First-principles data

Q: What does DFT (r2SCAN) give for KCuNb2O6 [C2/m] (no spin)?
A: The volume is 15.0 Å³/atom.

Q: What does DFT (r2SCAN) give for Pt7TeO16 [C2/m]?
A: The volume is 11.1 Å³/atom.